First-principles data

| crystal | case | method | remark | result |
|---|---|---|---|---|
| water attack on the SiN_x model cluster SiF3-N(SiH3)2 in the aqueous phase with rupture of the Si–N bond | +4 explicit H2O, pure H2O, associative | ωB97M-V/C-PCM//B3LYP-D4 | this method missed its lab check | G(TS4) − G(separated reactants) for Si-N cleavage at 25 °C 19.4 kJ mol⁻¹; relative Gibbs energy of the post-reaction complex (25 °C, separated reactants as zero) -11.6 kJ mol⁻¹ |
| reaction in which HO2⁻ in water oxidizes the silicon–silicon bond of the Si model cluster SiF3-SiH3 | 3 additional explicit water molecules, 1 M etchant, stepwise oxidation | PBE0-D3(BJ)/SMD//B3LYP-D4 | this method missed its lab check | Gibbs energy of the fourth transition state relative to the separated reactants (Si-O forms, Si-Si breaks, O-O breaks and H transfer, 25 °C) -23.9 kJ/mol |
| Ta-O bond breaking by HF2⁻(aq) in Ta2O5 modeled as a TaO(OH)2-OTaO(OH)2 cluster | 4 extra explicit H2O, [etchant] = 1 M, incoming ligand coordinates to the metal first | r2SCAN-D4/SMD//B3LYP-D4 | this method missed its lab check; includes the metal's uptake of water; the metal may hold too few waters; forms with a further bridge, which can be much lower, were left out | G(TS4) − G(separated reactants) for Ta-O cleavage at 25 °C -102.1 kJ mol⁻¹; relative Gibbs energy of the post-reaction complex (25 °C, separated reactants as zero) -130.3 kJ mol⁻¹ |
| attack of two HF molecules in water that cleaves the Ta–O bond of TaO(OH)2-OTaO(OH)2 (a molecular model of Ta2O5) | 1 M pre-complexed etchant, +3 explicit H2O, new metal-ligand bond forms first | LC-ωPBE-D3(BJ)/SMD//B3LYP-D4 | this method missed its lab check; no saddle was found, so a constrained structure stands in for it; includes the metal's uptake of water; the metal may hold too few waters; forms with a further bridge, which can be much lower, were left out | G(TS4) − G(separated reactants) for Ta-O cleavage at 25 °C -104.4 kJ mol⁻¹ |